Simulation summary

compound, case, functional, remark, relative energy vs. surface O [eV]
interstitial O atom beneath the Ru(0001) surface, "weakest-bound O at 15.7 atoms/nm² (9/cell), most stable subsurface site at depth ≤ 2.15 Å, others still adsorbed", rev-vdW-DF2, this method missed its lab check on pure metals, 2.30